Simulation summary

[DFT-r2SCAN] an O vacancy with added F near the interface of amorphous HfO2 on amorphous Al2O3, 1.9 Å into the amorphous Al2O3 from interface 1 (remark: one site in one model; not checked against measurements): F binding energy relative to interstitial F 5.5 Å into a-Al₂O₃, positive if bound, EF at the CBM of a-HfO₂ = -0.44 eV